Simulation summary

Compound, Symmetry, System, Functional, Remark, Result
monoclinic HfO2, P21/c, "C on O's site next to Sc on Hf's site, in its lowest form at each charge", HSE06, the supercell may bias an open shell's anisotropy; not checked against measurements, "ΔE^f (q = +2, EF = Ev, hydrostatic, ΔV/V0 = -1.5%) -51 meV; ΔE^f (q = +2, EF = Ev, hydrostatic, ΔV/V0 = +1.5%) 15 meV; formation energy at -2% (001) biaxial strain relative to the unstrained crystal, charge state +2, Fermi level at the valence band maximum -32 meV; formation energy at +2% (001) biaxial strain relative to the unstrained crystal, charge state +2, Fermi level at the valence band maximum -160 meV; strain-induced shift in formation energy for charge state q = +2 with EF at the valence band maximum, uniaxial stress along [100], ε = -1% -27 meV; strain-induced shift in formation energy for charge state q = +2 with EF at the valence band maximum, uniaxial stress along [100], ε = +1% 17 meV"
zinc-blende AlAs, -, "scandium on the aluminum site (ScAl), most stable configuration of each charge state", HSE06, not checked against measurements, "change in defect formation energy at -1.5% volumetric strain under hydrostatic deformation, charge state 0 78 meV; change in defect formation energy at +1.5% volumetric strain under hydrostatic deformation, charge state 0 -76 meV; formation enthalpy change of the defect in charge state 0 with -2% equibiaxial strain in the (001) plane 94 meV; formation enthalpy change of the defect in charge state 0 with +2% equibiaxial strain in the (001) plane -119 meV; change in defect formation energy at -1% strain under uniaxial stress along [110], charge state 0 24 meV; change in defect formation energy at +1% strain under uniaxial stress along [110], charge state 0 -28 meV"
hexagonal GaN, -, "manganese on the gallium site next to germanium on the gallium site (MnGa–GeGa), most stable configuration of each charge state", HSE06, not checked against measurements, "change in defect formation energy at -1.5% volumetric strain under hydrostatic deformation, charge state 0 53 meV; change in defect formation energy at +1.5% volumetric strain under hydrostatic deformation, charge state 0 -53 meV; formation enthalpy change of the defect in charge state 0 with -2% equibiaxial strain in the (001) plane 110 meV; formation enthalpy change of the defect in charge state 0 with +2% equibiaxial strain in the (001) plane -135 meV; change in defect formation energy at -1% strain under uniaxial stress along [100] for charge state 0, most favorable orientation 16 meV; change in defect formation energy at +1% strain under uniaxial stress along [100] for charge state 0, most favorable orientation -30 meV"
Si-I, -, "tellurium substitutional next to a selenium substitutional (TeSi–SeSi), most stable configuration of each charge state", HSE06, -, "change in defect formation energy at -1.5% volumetric strain under hydrostatic deformation, charge state 0 139 meV; change in defect formation energy at +1.5% volumetric strain under hydrostatic deformation, charge state 0 -139 meV; formation energy relative to the unstrained crystal at -2% biaxial strain in the (001) plane, most stable orientation, defect charge 0 110 meV; change in defect formation energy at -1% strain under uniaxial stress along [110] for charge state 0, most favorable orientation 22 meV; change in defect formation energy at +1% strain under uniaxial stress along [110] for charge state 0, most favorable orientation -73 meV"